Calculated properties

- ZnRh3 (I4/mmm): optB88-vdW calculated band gap E_g 0.00 eV
- Au2CrO2 (P-3m1): CHGNet 0.3.0 (machine-learned potential) (remark: without LO-TO splitting) top zone-centre optical mode 480 cm^-1
- Ta4CoSi (I422), -0.8% uniaxial deformation along [110]: GGA-PBEsol DOS near E_F (about ±0.2 eV) 0.880 states/eV per atom, strain energy 0.918 meV atom⁻¹, uniaxial stress (tension positive) -2.497 GPa
- SrZrGe2O7 (C2): r2SCAN meta-GGA softest optical mode frequency at q = 0 (negative if unstable) 59.54 cm^-1, ε_∞ (isotropic average) 3.429, orientationally averaged refractive index in the long-wavelength limit 1.852
- Hf2TaAlC4 (Pmmm): DFT-LDA calculated band gap E_g 0.00 eV
- Mg2CdHgZn2Te6 (P2), -2.4% biaxial strain parallel to (001): PET-OMat-S (machine-learned potential) strain energy 8.708 meV atom⁻¹, average in-plane stress (tensile positive) -1.982 GPa
- TaMnCoAl (F-43m), at 4.5 GPa: WC atomic volume 12.6 Å³ per atom
- Ag4S3O3 (P1), -2% biaxial strain parallel to (100): r2SCAN meta-GGA softest optical mode frequency at q = 0 (negative if unstable) 80.86 cm^-1
- BeMg3S4 (Cm): r2SCAN meta-GGA atomic volume 20.4 Å³ per atom
- Pb3MgSe2Te2 (R3m): GGA-PBEsol calculated band gap E_g 0.42 eV
- Hf5Ga2C3 (R-3m), at 8 GPa: GGA-PBEsol (remark: without LO-TO splitting) top zone-centre optical mode 655 cm^-1
- La3AlO (Pm-3m), using the La3SnO cell parameters: r2SCAN meta-GGA isotropically averaged Drude plasma energy 3.811 eV, orientation-averaged ρλ product 18.95 10⁻¹⁶ Ω m²